crystal & space group & case & functional & remark & result \\
\hline
calcium vanadium oxide CaV2O6 & C2/m, monoclinic & - & r2SCAN+rVV10 & - & cell volume per atom 13 Å³ per atom \\
manganese niobium nitride MnNb35N18 & P1, triclinic & - & r2SCAN & - & largest atomic magnetic moment 3.42 Bohr magnetons; Js 0.00 T; absolute spin polarisation at the Fermi level 0.00 %; energetic preference for ferromagnetism over the lowest-lying alternative ordering -10 meV per magnetic atom \\
rubidium yttrium tin selenide Rb3Y18Sn4Se17 & C2/m, monoclinic & - & r2SCAN & - & surface energy of the most stable facet and termination 0.38 J/m²; work function of the most stable termination of the lowest-energy surface 0.81 eV \\
magnesium indium chromium nitride Mg3In28CrN32 & P1, triclinic & - & HSE06 & - & calculated energy gap 1.0 eV \\
Sc2Te2Se & Fddd, orthorhombic & - & HSE06 & - & calculated energy gap 0.8 eV \\
Li21Pd16H21 & I4/mmm & - & r2SCAN & - & theoretical density 5.42 g/cm^3; ΔE vs. competing phases 6 meV per atom; atomization energy per atom 2.98 eV atom⁻¹; density of states at the Fermi level 0.13 per eV per atom \\
CsCo3S4 & P6/mmm & - & r2SCAN & - & cell volume per atom 24 Å³ per atom \\
Sc-Hf-Co compound Sc9Hf8Co15 & Fm-3m, cubic & - & r2SCAN & - & heat of formation -0.3 eV atom⁻¹ \\
Li6Mo2Te3Se4 & C2, monoclinic & - & r2SCAN+rVV10 & - & heat of formation -1.0 eV atom⁻¹ \\
Al2Te2Se & Cmc21, orthorhombic & - & r2SCAN+rVV10 & - & theoretical density 4.32 g/cm^3; ΔE vs. competing phases 31 meV per atom; atomization energy per atom 3.69 eV atom⁻¹ \\
Ta11Ru6Hg2 & I4/mmm & (001) surface & r2SCAN & - & surface formation energy 0.5 J/m² \\
Hf-Zr-Au compound HfZrAu2 & P4mm, tetragonal & - & r2SCAN & - & cell volume per atom 20 Å³ per atom \\
TiSnO4 & P2/c & - & G₀W₀@r2SCAN & - & calculated smallest vertical QP gap minus fundamental QP gap (G₀W₀ without e–h interaction) 0.19 eV \\
sodium iron oxide Na3Fe5O9 & C2/c, monoclinic & - & r2SCAN+U & - & shear modulus G 38 GPa; tensile modulus 101 GPa \\
calcium gold silicide Ca8Au3Si12 & P2, monoclinic & - & r2SCAN & - & heat of formation -0.6 eV atom⁻¹ \\
rhodium silicide Rh3Si & I4/mcm, tetragonal & - & r2SCAN & - & bulk modulus B 252 GPa \\
InGa6TcSi8O28 & P1 & - & r2SCAN & the magnetic order is undecided & largest atomic magnetic moment 1.21 Bohr magnetons; Js 0.05 T; energetic preference for ferromagnetism over the lowest-lying alternative ordering -0.4 meV per magnetic atom \\
Cs7LiPt4Br8Cl16 & Cmm2, orthorhombic & - & HSEsol & - & calculated energy gap 2.8 eV \\
TlScGeS4 & P21 & - & HSE06 & - & calculated energy gap 2.6 eV \\
Bi16Ge2Si10O47(O2) & P1, triclinic & - & r2SCAN & - & energy gain upon hole self-trapping 1.50 eV; hole polaron level above the VBM 3.01 eV \\
W-Al compound WAl3 & C2/m, monoclinic & - & r2SCAN & - & heat of formation -0.1 eV atom⁻¹ \\
La6Sc4Ga5BO24 & I-4c2, tetragonal & - & HSE06 & - & cell volume per atom 13 Å³ per atom \\
W-Re compound W2Re & C2/m, monoclinic & (001) facet & r2SCAN & on (001), next to Re & r2SCAN activation energy for H2O dissociation from the gas phase 0.05 eV; energy barrier for H2O dissociation from the molecularly adsorbed state (r²SCAN) 0.64 eV; ETS(H2O dissociation, r²SCAN) 0.05 eV; r2SCAN dissociative adsorption energy of H2O (adjacent fragments) -1.17 eV \\
Mn2FeN3 & P-3m1 & - & r2SCAN & - & bulk modulus B 180 GPa \\